First-principles data

r2SCAN+rVV10 run on BiGeSe4 (P2/c) finished: total magnetic moment per atom = 0.00 Bohr magnetons per atom
r2SCAN run on NaAgSe (P4/nmm) finished: total magnetic moment per atom = 0.00 Bohr magnetons per atom